First-principles data

PBEsol run on Cu4SiGeTe6 (Cm, no. 8) finished: theoretical energy gap = 0.00 eV